Within vdW-DF3-opt2, Bi3 Ga1 S3 Se2 Te1 in Pm, no. 6 (remark: doubtful: it includes the strain energy of another functional's geometry) is found to have a formation energy of -0.4 eV/atom.
Arsenic replacing manganese in B2 NiMn (1 of 16 replaced) was studied in r2SCAN meta-GGA, where its lattice constant a equals 2.920 Å, its mean distance from the doped site to its 8 nearest neighbours equals 2.513 Å and its change in volume per atom equals 0.115 %.
Within r2SCAN meta-GGA, HfVGe (hafnium vanadium germanide) in P4/nmm, no. 129 is found to have a density of states within about 0.2 eV of the Fermi level of 0.391 states/eV per atom.
Within PET-OMat-S (machine-learned potential), manganese replacing titanium in intermetallic HfTiIr4Zn2 in P4/mmm, no. 123 (1 of 4 replaced) is found to have a substitution energy of 1.7 eV.
Within r2SCAN meta-GGA, a neutral aluminum-on-indium antisite (site 1 of 2) in In3AlAs4 (indium aluminum arsenide) in R-3m, no. 166 (supercell of 32 atoms) is found to have a density of states within about 0.4 eV of the Fermi level of 0.441 states/eV per atom.
The (0001) surface of Mn2PtNi9 in P-3m1 (12.3 Å film) was studied in r2SCAN meta-GGA, where its density of states within about 0.2 eV of the Fermi level equals 0.760 states/eV per atom, its spin polarisation near the Fermi level equals -60.45 % and its largest spin moment on one atom equals 3.921 μB.
Within DFT (PBEsol), intermetallic Fe2Ir4Pt3 in C2/m, no. 12 (remark: not the ground state) is found to have a volume of 14 Å³/atom.
Al2 O7 Rb2 Sb2 in P-3m1, no. 164 was studied in SevenNet-l3i5 (machine-learned potential), where its formation energy equals -2.2 eV/atom.
intermetallic ZrNiCuAl (110) in F-43m, no. 216 (d_slab = 6.5 Å) was studied in HSE12s, where its calculated band gap equals 0.0 eV.
A neutral arsenic vacancy defect in a sheet of As1 P1 (32-site supercell, μ_P at the P-rich limit) was studied in HSE06 hybrid DFT (remark: doubtful: it includes the strain energy of another functional's geometry), where its formation energy equals 3.5 eV.
intermetallic AgCu3 (001) in Imma, no. 74 (d_slab = 7.4 Å) was studied in HSE06 hybrid DFT (remark: doubtful), where its density of states within about 0.2 eV of the Fermi level equals 0.294 states/eV per atom.
La2IrPd in Fm-3m was studied in HISS, where its density of states within about 0.4 eV of the Fermi level equals 0.468 states/eV per atom.